compound  symmetry  case  method  result
NbSiC2  Pm  biaxial ε∥ = +3.6%, (001) plane  DFT (r2SCAN)  volume 12.5 Å³ per atom
BiOF  Fddd  -  DFT (LDA)  energy relative to the P4/nmm structure 26.78 meV/atom
CaAl2TiO6  R32  -  DFT (r2SCAN)  volume 9.6 Å³ per atom
MnFeGe2  P6/mmm  -  DFT-PBE  density of states within about 0.4 eV of the Fermi level 0.827 states/eV per atom; spin polarisation near the Fermi level -15.84 %; largest spin moment on one atom 1.660 μB